Simulation summary

Crystal & Symmetry & System & Functional & Remark & Result \\
\hline
InAs & P6$_{3}$mc & γ-line for a rigid shift of 1/3[1-100] on the (0001) plane, cut through the narrowly spaced double layer, i.e. the glide set & PBEsol on r2SCAN geometries & not checked against measurements & unstable SFE with out-of-plane relaxation only 1021 mJ/m²; generalised stacking fault energy at complete slip, with relaxation restricted to the normal direction -14.0 mJ/m² \\
gas-phase reaction Zr(NMe2)3(dmp) → Zr(NMe2)3 + dmp & - & dmp: 3-dimethylaminopropyl & CCSD(T)//PBE0-D3(BJ) & not checked against measurements & bond dissociation enthalpy (BDE) at 298 K 345.4 kJ/mol \\
isolated Ta atom on substrate-free 1T-TiS$_{2}$ single layer with a cross-layer S vacancy pair on nearest-neighbour top and bottom sites & - & - & r2SCAN+rVV10 & not checked against measurements; the empty opening is metastable; a trap on the path costs more to leave; assumes that the spin changes freely & through-sheet diffusion barrier from where the atom lands 1.10 eV \\
clean amorphous Al$_{2}$O$_{3}$ & - & C atom (in C2H6Al; bonded to 3 H and Al) of reacted AlMe2Cl (split into C2H6Al (on Al and O) and Cl (on Al)), areal coverage of 0.90 per square nanometer & HSE06 ΔSCF on r2SCAN+rVV10 geometries & its lab check passed, but had no case like this; one small patch, and a learned potential made the glass; other products may be lower & binding energy E$_{b}$ of the carbon 1s level with respect to the vacuum level of the surface without adsorbates (calibrated to one measured line) 289.63 eV \\
gaseous SnMe & - & name: methyltin & binary-encounter-Bethe (BEB) theory on Hartree-Fock orbitals with an ωB97M-V threshold & not checked against measurements & total electron impact ionisation cross-section at 50 eV 8.31 Å²; total electron impact ionisation cross-section at 70 eV 8.07 Å²; total electron impact ionisation cross-section at 100 eV 7.32 Å²; total electron impact ionisation cross-section at 200 eV 5.29 Å²; total electron impact ionisation cross-section at 500 eV 2.90 Å²; total electron impact ionisation cross-section at 1000 eV 1.71 Å² \\
α-cristobalite SiO2(101) with 4.9 single silanols per nm² & - & Hf atom (in a molecule with no bond to the surface; bonded to 4 N) of intact adsorbed Hf(NEtMe)4, coverage 0.61 per nm² & r2SCAN ΔSCF on r2SCAN+rVV10 geometries & not checked against measurements; at best metastable, as a reacted form is lower; less sure for a transition metal in a compound & Hf 4f7/2 XPS chemical shift vs. Hf bonded to 4 N in TEMAHf vapor 0.23 eV; initial-state part of the Hf 4f7/2 shift (relative to Hf bonded to 4 N in gaseous Hf(NEtMe)4) 0.76 eV; final-state (screening) part of the Hf 4f7/2 shift (relative to Hf bonded to 4 N in gaseous Hf(NEtMe)4) -0.53 eV \\
lone Pb atom on a one-layer-thick, defect-free h-BN membrane without a substrate & - & at the transition state for crossing the sheet & r2SCAN+rVV10 & - & deformation energy, E$_{def}$, of the 2D sheet 12.62 eV \\
Si$_{0.5}$Ge$_{0.5}$(100)(2×1) surface with one hydrogen atom bonded to each end of every dimer & - & surface Si atom (bonded to H, Si and Ge, and to C of the adsorbate; 0.1 Å above the adsorbate-free surface's top heavy atom) beside reacted CO (inserted into a surface Ge-Si bond), areal coverage of 0.82 per square nanometer & r2SCAN on r2SCAN+rVV10 geometries & one random arrangement of the alloy; other products may be lower & Si Bader charge (ground state) 1.32 e; net Bader charge of the core-ionized silicon atom, core-hole charge included 0.17 e \\
Ru(0001), with a quarter layer of O in hcp hollows (2×2) & - & Br atom (bonded to 3 Ru of the surface) of reacted HBr (split into Br (on Ru) and H (on Ru)), coverage 0.99 per nm² & r2SCAN on r2SCAN+rVV10 geometries & other products may be lower & Br Bader charge (ground state) -0.29 e; net Bader charge of the core-ionized bromine atom, core-hole charge included 0.08 e; change in adsorbate Bader electron population from the ground state to the core-hole state (overestimates electron transfer) 0.63 \\
dissociation of adsorbed SiH$_{3}$N(CH$_{3}$)$_{2}$ into adsorbed SiH$_{2}$N(CH$_{3}$)$_{2}$ and an adsorbed H atom on Si-terminated PtSi(011) (axes b < a < c) & - & - & rev-vdW-DF2 & this method missed its lab check; DFT didn't follow the whole path & reaction barrier measured from the adsorbed reactant 0.34 eV; transition-state energy relative to the gas-phase reactant -1.05 eV \\
superlattice built from repeated rutile TiO$_{2}$/SnO$_{2}$ (100) bilayers & - & layers alternately 2 and 2 cation planes thick, stress-free, Pc space group & r2SCAN+rVV10 & not checked against measurements & mean distance between titanium and its coordinating neighbours 1.955 Å; minimum first-shell bond length R$_{min}$ of Ti 1.877 Å; effective coordination number (ECoN) of Ti 5.6; max. Ti displacement from ideal site 0.15 Å; mean distance between tin and its coordinating neighbours 2.047 Å; minimum first-shell bond length R$_{min}$ of Sn 2.033 Å \\
gas-phase dissociative ionization e⁻ + Ge(OEt) → Ge⁺ + OEt + 2 e⁻ & - & - & PBE0-D3(BJ)//ωB97X-D3(BJ) & not checked against measurements; a structure keeps a stray imaginary mode & thermochemical reaction threshold ΔE(0 K) 11.36 eV \\